Computed values

I-transfer step SiI2N(C(CH3)(NCH(CH3)2))(CH(CH3)2)* → SiIN(C(CH3)(NCH(CH3)2))(CH(CH3)2)* + I* on the Ni/Si-terminated NiSi(010) surface (axes b < a < c) | rev-vdW-DF2 | Si-I bond length in the transition state (breaking bond) 3.01 Å | magnitude of the imaginary frequency at the transition state in the rigid-slab approximation 68 cm-1 | net Bader charge of the adsorbate at the transition state -1.59 e | change in forward activation energy on including zero-point energy -0.02 eV